{"formula": "FH₄Na₅ (110) surface", "sg": "C2/m, No. 12", "case": "thickness t = 9.5 Å", "xc": "DFT-HSE06", "E_vac − E_CBM [eV]": 1.05}
{"formula": "F₆InRh", "sg": "C2/m, No. 12", "case": "nanosheet, number of layers: 2", "xc": "r2SCAN-L", "E_vac − E_CBM [eV]": 5.39}
{"formula": "MgSnSr (010) surface", "sg": "Pnma, No. 62", "case": "thickness t = 4.9 Å", "xc": "DFT-PBEsol", "E_vac − E_CBM [eV]": 2.10}
{"formula": "Hg₃S₂Se (010) surface", "sg": "Cc, No. 9", "case": "thickness t = 19.0 Å", "xc": "HISS", "E_vac − E_CBM [eV]": 5.13}
{"formula": "AlGeTe₃", "sg": "P3̄1m, No. 162", "case": "nanosheet, number of layers: 2", "xc": "HISS", "E_vac − E_CBM [eV]": 3.82}
{"formula": "Ge2STe", "sg": "Pmc21", "case": "sheet, 1 layer", "xc": "DFT-HSE06", "E_vac − E_CBM [eV]": 3.22}
{"formula": "CaN₂Ti (100) surface", "sg": "Pmmn, No. 59", "case": "thickness t = 5.4 Å", "xc": "DFT-HSE06", "E_vac − E_CBM [eV]": 1.60}
{"formula": "rutile magnesium fluoride (100) surface", "case": "thickness t = 13.9 Å", "xc": "HSE12", "E_vac − E_CBM [eV]": 2.28}
{"formula": "FIrS", "sg": "P3m1, No. 156", "case": "nanosheet, layer count 1", "xc": "HISS", "remark": "doubtful", "E_vac − E_CBM [eV]": 3.52}
{"formula": "Ba2TeH2", "sg": "I4/mmm", "case": "(100) surface, 13.0 Å film", "xc": "HISS+SOC", "E_vac − E_CBM [eV]": 1.74}
{"formula": "GePdSe₄", "case": "nanosheet", "xc": "DFT (LDA)", "E_vac − E_CBM [eV]": 5.38}
{"formula": "Ga₂InPSb₂ (010) surface", "sg": "Cm, No. 8", "case": "thickness t = 4.2 Å", "xc": "DFT-r2SCAN", "E_vac − E_CBM [eV]": 3.73}
{"formula": "MgPbSe₂ (100) surface", "sg": "C2/m, No. 12", "case": "thickness t = 4.0 Å", "xc": "DFT-HSE06", "E_vac − E_CBM [eV]": 2.39}
{"formula": "GaNOZn (010) surface", "sg": "Pmc2₁, No. 26", "case": "thickness t = 5.6 Å", "xc": "DFT (LDA)", "E_vac − E_CBM [eV]": 4.63}
{"formula": "Al₃As₃InP (112̄0) surface", "sg": "R3m, No. 160", "case": "thickness t = 4.1 Å", "xc": "HISS", "E_vac − E_CBM [eV]": 3.47}
{"formula": "Mn₂NiO₈", "case": "nanosheet", "xc": "DFT-PBEsol", "E_vac − E_CBM [eV]": 7.24}
{"formula": "ordered GaSe₀.₅S₀.₅", "sg": "Pm, No. 6", "case": "nanosheet, number of layers: 2", "xc": "HSE12s", "E_vac − E_CBM [eV]": 3.65}
{"formula": "Br₄HgTl₂ (100) surface", "sg": "C2/m, No. 12", "case": "thickness t = 11.8 Å", "xc": "DFT-HSE06", "E_vac − E_CBM [eV]": 3.54}
{"formula": "As₂Cs₄Zn (112̄0) surface", "sg": "R3̄m, No. 166", "case": "thickness t = 9.2 Å", "xc": "DFT-PBEsol", "E_vac − E_CBM [eV]": 2.10}
{"formula": "AgP₂ScSe₆", "sg": "P3̄1c, No. 163", "case": "nanosheet, layer count 1", "xc": "HISS", "E_vac − E_CBM [eV]": 3.63}
{"formula": "Mg₃BN₃ (magnesium boron nitride)", "sg": "P6₃/m, No. 176", "case": "(0001) face, thickness t = 8.9 Å", "xc": "PBEsol+D3(BJ)", "E_vac − E_CBM [eV]": 2.83}
{"formula": "Cs₂Hg₂SnTe₄ (010) surface", "sg": "C2/m, No. 12", "case": "thickness t = 9.4 Å", "xc": "WC", "E_vac − E_CBM [eV]": 3.09}
{"formula": "ordered Mg₀.₂₅Hg₀.₇₅Te (112̄0) surface", "sg": "R3m, No. 160", "case": "thickness t = 6.9 Å", "xc": "HSEsol", "E_vac − E_CBM [eV]": 3.88}
{"formula": "AlGa₃PSb₃", "case": "(112̄0)-oriented film, film thickness ~8 Å, plane indexed on the ordered lattice", "xc": "DFT-PBEsol", "E_vac − E_CBM [eV]": 3.99}